DFT results

## BaCaMgSbAs in Cmc21
r2SCAN and r2SCAN+rVV10 results
static dielectric constant: 16.6